Q: What does PBEsol+DMFT give for IrRh5Al8 (space group P2/m)?
A: The largest lasting moment of a d shell in the paramagnet is 0.056 μB, the largest instantaneous moment of a d shell is 1.120 μB and the mass enhancement of the quasiparticles is 1.042.

Q: What does PBEsol+DMFT give for CsVSe2 (space group C2/c)?
A: The largest lasting moment of a d shell in the paramagnet is 1.389 μB, the largest instantaneous moment of a d shell is 2.149 μB and the mass enhancement of the quasiparticles is 3.246.